5-layer stack of MoS2 in AbA BaB CbC BcB CbC stacking, stacking listed bottom to top, anions in uppercase by optB86b-vdW (remark: not checked against measurements) -> V_2 − V_1 (mean electrostatic potential at each layer's atoms, layers numbered from the bottom) 8.9 mV, V_3 − V_2 (mean electrostatic potential at each layer's atoms, layers numbered from the bottom) 56.9 mV, V_4 − V_3 (mean electrostatic potential at each layer's atoms, layers numbered from the bottom) 0.0 mV, V_5 − V_4 (mean electrostatic potential at each layer's atoms, layers numbered from the bottom) -7.6 mV